Simulation summary

Within HSE06 with spin-orbit coupling where it matters, averaged at 300 K, over all directions, Cu1 La1 S1 Te1 (P21/c) is found to have a HSE06 mean hole effective mass mh* of 0.43 m0.

Within HSE06 with spin-orbit coupling where it matters, averaged at 300 K, over all directions, Ag2 Be1 S4 Sn1 (I-42m) is found to have a HSE06 mean hole effective mass mh* of 0.91 m0.